Calculated properties

strained cells' levels (r2SCAN, without spin-orbit coupling) gives Bi₂GeTe₄ (R3̄m) (temperature: 600, bands: hse06, carriers: holes, doping: 19) a holes' deformation potential of 4.7 eV.